Calculated properties

Within r2SCAN with HSE06 band edges, a titanium-on-zinc substitution (TiZn) in wurtzite ZnO (remark: further charges may be stable) is found to have a charge-state transition level (+2/+1) referenced to the VBM of 2.40 eV, a charge-state transition level (+2/+1) under the CBM of 0.13 eV and a charge-state transition level (+1/0) under the CBM of 0.03 eV.
Within hybrid DFT (HSE06), a carbon–vacancy defect pair (CN–VN) in BN [F-43m, no. 216] (remark: C_N–v_N can rearrange into a lower defect) is found to have a charge-state transition level (+2/+1) referenced to the VBM of 1.17 eV, a charge-state transition level (+2/+1) under the CBM of 4.63 eV, a charge-state transition level (+1/0) referenced to the VBM of 1.41 eV, a charge-state transition level (+1/0) under the CBM of 4.38 eV, a charge-state transition level (0/-1) referenced to the VBM of 5.30 eV and a charge-state transition level (0/-1) under the CBM of 0.49 eV.
Within r2SCAN with HSE06 band edges, a gallium-site vacancy (VGa) in Ga2Y4O9 [P21/c, no. 14] (atomic position 4e: 0.09, 0.67, 0.39) (remark: further charges may be stable) is found to have a charge-state transition level (0/-1) referenced to the VBM of 1.96 eV, a charge-state transition level (0/-1) under the CBM of 3.38 eV, a charge-state transition level (-1/-2) referenced to the VBM of 2.28 eV, a charge-state transition level (-1/-2) under the CBM of 3.06 eV, a charge-state transition level (-2/-3) referenced to the VBM of 2.52 eV and a charge-state transition level (-2/-3) under the CBM of 2.82 eV.
Within DD-RSH-CAM, a nitrogen-site vacancy (v_N) in VMg2N3 [Cmc21, no. 36] (Wyckoff position 8b at (0.15, 0.18, 0.58)) (remark: further charges may be stable) is found to have a charge-state transition level (+2/+1) referenced to the VBM of 1.43 eV, a charge-state transition level (+2/+1) under the CBM of 2.32 eV, a charge-state transition level (+1/0) referenced to the VBM of 1.96 eV and a charge-state transition level (+1/0) under the CBM of 1.79 eV.
A tellurium-on-lead antisite (TePb) in rock-salt PbTe was studied in r2SCAN+rVV10 with HSE06 band edges (remark: further charges may be stable), where its charge-state transition level (+2/+1) referenced to the VBM equals 0.49 eV, its charge-state transition level (+2/+1) under the CBM equals 0.66 eV, its charge-state transition level (+1/-2) referenced to the VBM equals 0.57 eV and its charge-state transition level (+1/-2) under the CBM equals 0.58 eV.
Within r2SCAN with HSE06 band edges, a tin-on-zinc antisite (SnZn) in chalcopyrite SnZnP2 is found to have a charge-state transition level (+2/+1) referenced to the VBM of 1.38 eV, a charge-state transition level (+2/+1) under the CBM of 0.29 eV, a charge-state transition level (+1/0) referenced to the VBM of 1.44 eV and a charge-state transition level (+1/0) under the CBM of 0.23 eV.
Within r2SCAN with HSE06 band edges, an aluminum-on-silicon antisite (AlSi) in andalusite (Al2SiO5) is found to have a charge-state transition level (0/-1) referenced to the VBM of 2.02 eV and a charge-state transition level (0/-1) under the CBM of 4.80 eV.
Within r2SCAN with HSE06 band edges, a tantalum-on-strontium antisite (TaSr) in TaCoSr2O6 [Fm-3m, no. 225] (remark: further charges may be stable) is found to have a charge-state transition level (+3/+2) referenced to the VBM of 2.13 eV, a charge-state transition level (+3/+2) under the CBM of 1.85 eV, a charge-state transition level (+2/+1) referenced to the VBM of 2.76 eV and a charge-state transition level (+2/+1) under the CBM of 1.22 eV.